Simulation summary

compound & case & method & remark & result \\
\hline
single-layer WS₂ & one impact of a neutral 5 eV H atom, normal incidence, on a line 0.49 Å from S at the top and 1.42 Å from W 1.6 Å below the top, slab at 0 K, depth measured down from the highest host atom, negative above it & r2SCAN molecular dynamics & one trajectory, not a mean & projectile kinetic energy Ek at time 11.3 fs 4.64 eV; projectile kinetic energy Ek at time 13.4 fs 4.85 eV; projectile kinetic energy Ek at time 17.6 fs 4.73 eV; projectile kinetic energy Ek at time 21.8 fs 4.76 eV; projectile kinetic energy Ek at time 28 fs 4.73 eV; projectile kinetic energy Ek at time 32.2 fs 4.72 eV \\
bare TiN(100) & one impact of a neutral 25 eV F atom, incident along the normal, on a line that passes 1.08 Å from N at the top and 1.12 Å from Ti 0.2 Å below the top, slab at 0 K, depths below the host's highest atom, negative above it & r2SCAN molecular dynamics & one trajectory, not a mean & projectile kinetic energy Ek at time 29.6 fs 0.51 eV; projectile kinetic energy Ek at time 47.2 fs 1.61 eV; projectile kinetic energy Ek at time 118.1 fs 2.76 eV; projectile kinetic energy Ek at time 197.5 fs 2.24 eV; projectile kinetic energy Ek at time 291.1 fs 1.15 eV; projectile kinetic energy Ek at time 399.5 fs 0.29 eV \\
molybdenum (110) with 0.5 monolayer of adsorbed oxygen in threefold hollow sites, forming a (2×1) superstructure & one impact of a neutral 50 eV Ar atom, normal impact, in-plane distance from the aim point 0.72 Å for O (height 1.1 Å) and 0.97 Å for Mo (depth 0.1 Å), sample at 0 K, depths referenced to the topmost host atom, negative outward & r2SCAN molecular dynamics & one trajectory, not a mean & projectile kinetic energy Ek at time 41.2 fs 6.67 eV; projectile kinetic energy Ek at time 52.5 fs 6.73 eV; projectile kinetic energy Ek at time 63 fs 6.92 eV; projectile kinetic energy Ek at time 85.4 fs 7.08 eV; projectile kinetic energy Ek at time 96.5 fs 7.08 eV \\
Si₃N₄ (amorphous, rearranged, with NH₂ and NH) & one impact of a neutral 25 eV H atom, normally incident, aimed 1.12 Å from N at depth 4.2 Å and 0.41 Å from Si at depth 5.2 Å, substrate temperature 0 K, depths relative to the highest substrate atom, negative above it & r2SCAN molecular dynamics & one trajectory, not a mean; a learned potential made the glass & projectile kinetic energy Ek at time 33.6 fs 21.33 eV \\
fluorinated (1̄11)-oriented surface of monoclinic-phase HfO₂ with fluorine at 18.3 atoms per square nanometre & one impact of a neutral 50 eV Ar atom, 75° from the surface normal, b = 0.66 Å from F (1.8 Å above the top) and b = 1.29 Å from F (1.0 Å above the top), T_slab = 0 K, depth below the uppermost host atom, negative above & r2SCAN molecular dynamics & one trajectory, not a mean & projectile kinetic energy Ek at time 26 fs 49.91 eV; projectile kinetic energy Ek at time 30.1 fs 49.81 eV; projectile kinetic energy Ek at time 46.9 fs 48.28 eV; projectile kinetic energy Ek at time 54.7 fs 33.92 eV; projectile kinetic energy Ek at time 61.7 fs 29.59 eV; projectile kinetic energy Ek at time 77.5 fs 29.65 eV \\
single-silanol α-cristobalite SiO₂(101) (4.9 nm⁻²) dosed with 4.9 nm⁻² HCl & one impact of a neutral 25 eV Ar atom, normal incidence, aimed 0.1 Å from the highest Si atom, on a line passing 1.42 Å from Cl 2.3 Å above the top and 0.07 Å from H 0.8 Å above the top, slab at 0 K, depth measured below the host's highest atom, negative above it & r2SCAN molecular dynamics & the total energy wasn't well conserved; one trajectory, not a mean & projectile kinetic energy Ek at time 1.2 fs 25.00 eV; projectile kinetic energy Ek at time 7.1 fs 24.89 eV; projectile kinetic energy Ek at time 13 fs 24.14 eV; projectile kinetic energy Ek at time 19 fs 21.15 eV; projectile kinetic energy Ek at time 24 fs 17.33 eV; projectile kinetic energy Ek at time 26.7 fs 16.15 eV \\
freestanding graphene & one impact of a neutral 50 eV Ar atom, normal incidence, impact parameters 1.10 and 1.11 Å to two top-layer C atoms, slab at 0 K, depth measured from the topmost host atom, positive inward & r2SCAN molecular dynamics & one trajectory, not a mean & projectile kinetic energy Ek at time 30.8 fs 3.54 eV; projectile kinetic energy Ek at time 50.4 fs 1.20 eV; projectile kinetic energy Ek at time 131.9 fs 0.74 eV; projectile kinetic energy Ek at time 224 fs 0.87 eV; projectile kinetic energy Ek at time 310.5 fs 1.35 eV; projectile kinetic energy Ek at time 355.4 fs 1.57 eV \\
F-terminated Si(100)-(2×1) (one F per dimer atom) & one impact of a neutral 50 eV Ar atom, incident along the surface normal, on a trajectory passing 1.28 Å from the F atom 1.5 Å above the top and 1.26 Å from the Si atom at the top, substrate at 0 K, depth measured down from the topmost host atom, negative above it & r2SCAN molecular dynamics & one trajectory, not a mean & projectile kinetic energy Ek at time 27.9 fs 30.78 eV; projectile kinetic energy Ek at time 33.6 fs 20.14 eV; projectile kinetic energy Ek at time 34.9 fs 17.05 eV; projectile kinetic energy Ek at time 70.4 fs 2.52 eV; projectile kinetic energy Ek at time 159 fs 1.89 eV; projectile kinetic energy Ek at time 258 fs 2.89 eV \\